First-principles data

[DFT (r2SCAN)] C in place of N in the a-HfO2 stack between TiN(001) electrodes, with an added 5.2 O/nm², at interface 1 in the electrode's terminating plane, bound to 1 Hf + 5 Ti, defect density 8.6×10¹³ per cm² (remark: one site in one model; not checked against measurements): formation energy at the electrode Fermi level, referenced to graphite and molecular N2 = 2.15 eV
[DFT (r2SCAN)] F_i in a-HfO2/a-SiO2 between TiN(001) electrodes (+1.7 O/nm²), 2.6 Å inside the electrode from interface 1 (with the amorphous HfO2), 8.6×10¹³ per cm² (remark: one site in one model; not checked against measurements): formation energy with E_F at the electrode Fermi level, relative to F2 molecules = 1.73 eV